DFT results

With r2SCAN+rVV10, we obtain for CdGeIn2O5 (space group P3m1, #156) an enthalpy of formation of -1.37 eV per atom. With HSE06, we obtain for Pt2In3 (space group P-3m1, #164) an enthalpy of formation of -0.66 eV per atom. Calculations on Ca5Ag4Al (space group P4/mmm) with PBEsol yield an enthalpy of formation of -0.26 eV per atom. Calculations on PdAuSi4 (space group P4/mmm, #123) with PBEsol yield an enthalpy of formation of -0.04 eV per atom. With SevenNet-0 (machine-learned potential), we obtain for Nb6C5P (space group P-31m, #162) an enthalpy of formation of -0.43 eV per atom. Calculations on Y6As5S (space group C2/m, #12) with PBEsol yield an enthalpy of formation of -1.72 eV per atom. Calculations on WAl4 (space group I4/m) with RPA@r2SCAN yield an enthalpy of formation of -0.11 eV per atom. Calculations on TaWMo2S8 (space group P3m1, #156) with r2SCAN (remark: doubtful: it includes the strain energy of another functional's geometry) yield an enthalpy of formation of -1.02 eV per atom. Calculations on gallium orthoniobate (space group P1, #1) (P1 atomic arrangement with 62% mixed pairs) with r2SCAN yield an enthalpy of formation of -2.54 eV per atom. With rSCAN, we obtain for BaSrSc2F10 (space group C2, #5) (remark: doubtful: it includes the strain energy of another functional's geometry) an enthalpy of formation of -4.24 eV per atom. With LDA, we obtain for Zr2GeBiTe2 (space group P-4m2) an enthalpy of formation of -0.72 eV per atom. Calculations on Sn2TaZrO6 (space group R3m, #160) with WC (remark: doubtful: it includes the strain energy of another functional's geometry) yield an enthalpy of formation of -2.24 eV per atom.